DFT results

- Ta4WMn (P4/mmm), (001) surface, ending in Ta over Mn: r2SCAN electron work function 4.3 eV
- CaFeNP (001) (P4/nmm, no. 129), terminated by CaN over P: r2SCAN electron work function 2.1 eV